Calculated properties

Ti3P-type Ta₃Si | r2SCAN+rVV10 | volume 16.7 Å³/atom
Ta₂Pd₃Se₈ (#55) | r2SCAN+rVV10 | volume 22.4 Å³/atom